First-principles data

formula  system  method  remark  result
H/Si(110) at a coverage of one H on every top-layer Si atom  etch step (*Si)(*SiH)2SiH + HF(g) + H2O(g) → (*Si)(*SiH)SiHF + *SiH2 + H2O(g) (HF breaking the Si-Si chain bond, with H2O as the proton's relay), A_cell = 1.25 nm²  HSE06-D3(BJ)//r²SCAN+rVV10 with a CCSD(T) cluster correction  r2SCAN+rVV10 missed its lab check on barriers; a lower path may exist  activation energy from the adsorbed state 2.45 eV; transition state energy E_TS referenced to the free reactants 1.88 eV; backward barrier from the surface-bound products 2.24 eV
α-cristobalite SiO2(101) with 4.9 F per nm²  etch step (*O)3SiF + Cl(g) → (*O)2SiClF + *O• (Cl• breaking the Si-O back bond, from the Si side), 1.63 nm² cell  HSE06-D3(BJ)//r²SCAN+rVV10 with a ωB97M-V cluster correction  r2SCAN+rVV10 missed its lab check on barriers; a lower path may exist; semilocal DFT tends to lower or remove radicals' barriers  activation energy from the adsorbed state 1.71 eV; E_a,rev 0.46 eV; overall activation energy (maximum energy increase from any state to any subsequent state) 1.71 eV